Within VASP (PBEsol with hybrid band edges), GaAs grown in a hydrogen ambient (10^−1 bar, 720 °C, anion share 0.9) with Mg at a doping level of 10^18.3 cm⁻³ and given a post-growth anneal at 550 °C is found to have a log10 of the holes per cm³ of 18.29, a log10 of the compensating charge per cm³ of 16.59 and a supersaturation of -0.117 eV. GaAs doped to 10^19.8 cm⁻³ with beryllium and grown at 900 °C with the anion chemical potential a fraction 0.5 of the way from the anion-poor to the anion-rich limit was studied in HSE (33% exact exchange) defect energies in mass action, where its log10 of the holes per cm³ equals 19.80, its log10 of the compensating charge per cm³ equals 16.85 and its supersaturation equals -0.163 eV. MoS2 grown in a hydrogen ambient (10^−4 bar, 1000 °C, anion share 0.8) with Ta at a doping level of 10^19.6 cm⁻³ and given a post-growth anneal at 675 °C was studied in HSE06 defect energies in mass action (remark: hydrogen from H2 or its compound with the anion, whichever gives it the lower chemical potential), where its log10 of the holes per cm³ equals 18.44, its log10 of the solubility per cm³ equals 20.71 and its supersaturation equals -0.793 eV. WS2 with 5% MoS2, doped with 10^20.6 cm⁻³ Nb, grown at 900 °C with anion share 0.87 was studied in VASP (PBEsol with hybrid band edges), where its log10 of the holes per cm³ equals 20.60 and its supersaturation equals 0.143 eV. Within VASP (PBEsol with hybrid band edges), CuI doped to 10^19.25 cm⁻³ with sodium and grown at 250 °C with the anion chemical potential a fraction 0.6 of the way from the anion-poor to the anion-rich limit is found to have a log10 of the holes per cm³ of 18.59, an acceptor level of 0.150 eV, a log10 of the solubility per cm³ of 16.31 and a supersaturation of 0.305 eV. Within VASP (PBEsol with hybrid band edges), WSe2, doped with 10^20.65 cm⁻³ Ta, grown at 1000 °C with anion share 0.6 is found to have a log10 of the holes per cm³ of 20.65, an acceptor level of 0.158 eV and a supersaturation of -0.0653 eV. GaP doped to 10^19 cm⁻³ with beryllium and grown at 1000 °C with the anion chemical potential a fraction 0.5 of the way from the anion-poor to the anion-rich limit was studied in HSE (33% exact exchange) defect energies in mass action, where its log10 of the holes per cm³ equals 19.00, its log10 of the compensating charge per cm³ equals 16.66 and its supersaturation equals -0.192 eV. GaAs–GaP alloy (50% GaP) doped with Mg to 10^18.5 cm⁻³, grown at 1000 °C, anion share 0.85 and a hydrogen partial pressure of 10^−2 bar, with a post-growth anneal at 500 °C was studied in VASP (PBEsol with hybrid band edges), where its log10 of the holes per cm³ equals 18.46, its log10 of the solubility per cm³ equals 18.79 and its supersaturation equals -0.144 eV. Within our DFT code (r2SCAN), GaP–GaAs alloy (38% GaAs) doped with Be to 10^19.3 cm⁻³, grown at 720 °C, anion share 1 and a hydrogen partial pressure of 10^−1 bar, with a post-growth anneal at 550 °C is found to have a log10 of the holes per cm³ of 19.30, an acceptor level of 0.0320 eV and a supersaturation of 0.114 eV. Within VASP (PBEsol), Si–5% Ge alloy with gallium doping of 10^18.1 cm⁻³, grown at 650 °C under a hydrogen partial pressure of 10^−1 bar and post-annealed at 300 °C is found to have a log10 of the holes per cm³ of 18.01. Within VASP (PBEsol with hybrid band edges), GaSe:Cd,Te ([Cd] = 10^17.3 cm⁻³, [Te] = 10^19.5 cm⁻³) grown at 900 °C with anion share 0.75 is found to have a log10 of the holes per cm³ of 15.48, a log10 of the compensating charge per cm³ of 17.19, a log10 of the solubility per cm³ of 18.36 and a supersaturation of -0.444 eV. ZnTe–MgTe alloy (3% MgTe) doped with Li to 10^18.3 cm⁻³, grown at 500 °C, anion share 0.55 and a hydrogen partial pressure of 10^0 bar, with a post-growth anneal at 450 °C was studied in VASP (PBEsol), where its log10 of the holes per cm³ equals 18.12, its log10 of the compensating charge per cm³ equals 15.81, its log10 of the solubility per cm³ equals 19.76 and its supersaturation equals -0.310 eV.